Calculated properties

## O₆Pb₂Ti (No. 136), wavelength: 450, thickness: 1000, diameter: 30, bias: 2, gap: HSE06, bands: semilocal
HSE06, with r2SCAN's spin-orbit correction results
calculated bandgap of the photodiode absorber: 2.41 eV